First-principles data

Q: What does PET-OMat-S (machine-learned potential) give for Li3SbO4 [I4/mmm]?
A: The lowest optical phonon at the zone centre (negative if imaginary) is -163.9 cm⁻¹.

Q: What does revTPSS give for PbFe2Cl6 [P-31m] (on the lattice of PbMn2Cl6)?
A: The magnetic moment is 0.89 μB per atom.